Calculated properties

DFT-r2SCAN run on B7AsP6 [No. 160] finished: volume = 11.9 Å³/atom
DFT-r2SCAN run on LiFeIr3Al [P-6], (11-21) surface finished: surface energy = 2.14 J/m2
DFT-r2SCAN run on Be4ScTe6 (0001) surface [No. 164] finished: work function = 6.32 eV
DFT-r2SCAN run on YGa2 [P6/mmm], dilute K solute finished: heat of solution of K on Y's site = 0.61 eV, heat of solution of K on Y's site at saturation = 1.21 eV, change of volume by one atom of K on Y's site = 12.1 Å³, binding energy of K on Y's site with a vacancy = 0.14 eV
r2SCANh run on Tl4Sr8PdUNb10O40 [No. 83] finished: theoretical band gap = 2.13 eV
DFT-r2SCAN run on Li4MgGe2TeSe6 [No. 9] finished: energy of formation = -0.96 eV/atom
r2SCAN+rVV10 run on RbAl7O2N6 [No. 119] finished: shear modulus = 87 GPa, Young's modulus = 221 GPa
DFT-r2SCAN run on Pd8Zr33N30 [P-1] finished: volume = 12.8 Å³/atom
r2SCAN+rVV10, against HSE06's band edges run on CH4S6 [R3], P on S's site finished: defect's donor level, below the conduction-band bottom = 2.32 eV, defect's acceptor level, above the valence-band top = 2.04 eV, defect's deepest level, from the nearer band edge = 0.68 eV, peak energy of the acceptor's emission = 1.76 eV, defect's classical barrier to capture = 2.83 eV
DFT-r2SCAN run on ordered Li2BaGe0.8Si0.2O4 [No. 82] finished: net moment = 0.00 μB/atom
a fit to the RPA's screening (on r2SCAN's bands) run on Rb2SrTaO3N [No. 7] finished: inverse range of the screening = 1.37 Å⁻¹
r2SCAN+U+rVV10 run on MnCrHfO7 [No. 147] finished: volume = 12.2 Å³/atom